- KBiSeTe (space group R3m), (11-20) surface, 6.6 Å film: DFT (r2SCAN) surface energy 0.44 J/m²
- BaZn2InSn (space group P4/nmm), (100) surface, 7.0 Å film: HISS (remark: doubtful: it includes the strain energy of another functional's geometry) surface energy 0.76 J/m²